AM05 predicts that LiScRhSb (F$\bar{4}$3m) has a lowest optical phonon at the zone centre (negative if imaginary) of 162.0 cm⁻¹.
rVV10 gives Sr$_{3}$Bi$_{2}$Se$_{4}$Te$_{2}$ (R$\bar{3}$m) a lowest optical phonon at the zone centre (negative if imaginary) of 22.53 cm⁻¹.
PBEsol predicts that Sc$_{5}$NbRu$_{8}$In$_{2}$ (P2/m) has a lowest optical phonon at the zone centre (negative if imaginary) of 96.61 cm⁻¹.
PET-OMat-S (machine-learned potential) predicts that Cr$_{4}$AgZnS$_{8}$ (F$\bar{4}$3m) has a lowest optical phonon at the zone centre (negative if imaginary) of 91.18 cm⁻¹.
MACE-MPA-0 (machine-learned potential) gives La$_{2}$CoAuC (P4/mmm) a lowest optical phonon at the zone centre (negative if imaginary) of -26.26 cm⁻¹.
PBEsol predicts that Ti5Fe (Cmmm) has a lowest optical phonon at the zone centre (negative if imaginary) of 106.1 cm⁻¹.
PET-MAD-S 1.6 (machine-learned potential) predicts that Zn$_{3}$Cd$_{3}$Se$_{5}$Te (C2/m) has a lowest optical phonon at the zone centre (negative if imaginary) of -95.45 cm⁻¹.
PET-OMat-S (machine-learned potential) gives Zr5Pt4Au (P4/mmm) a lowest optical phonon at the zone centre (negative if imaginary) of 34.50 cm⁻¹.
LDA gives Re$_{5}$Fe$_{3}$ (Cmmm) a lowest optical phonon at the zone centre (negative if imaginary) of 85.79 cm⁻¹.
PET-OMat-S (machine-learned potential) predicts that Fe$_{5}$Pb (P$\bar{3}$m1) has a lowest optical phonon at the zone centre (negative if imaginary) of 111.2 cm⁻¹.
LDA predicts that elemental chlorine (Cmce) (under an applied pressure of 1.5 GPa) has a lowest optical phonon at the zone centre (negative if imaginary) of 36.31 cm⁻¹.
rVV10 predicts that NbVSe$_{4}$ (Pm) has a lowest optical phonon at the zone centre (negative if imaginary) of 101.6 cm⁻¹.
PBEsol gives Au$_{2}$PdSn$_{4}$ (R$\bar{3}$m) a lowest optical phonon at the zone centre (negative if imaginary) of 26.91 cm⁻¹.
PBEsol predicts that NbMnGa (I4mm) has a lowest optical phonon at the zone centre (negative if imaginary) of 135.4 cm⁻¹.
PET-MAD-S 1.6 (machine-learned potential) gives TaSiC$_{2}$ (P$\bar{4}$m2) (with the lattice vectors of TiSiC$_{2}$) a lowest optical phonon at the zone centre (negative if imaginary) of 246.3 cm⁻¹.
PET-OMat-S (machine-learned potential) gives Si$_{2}$CAs$_{4}$ (Aea2) a lowest optical phonon at the zone centre (negative if imaginary) of 41.02 cm⁻¹.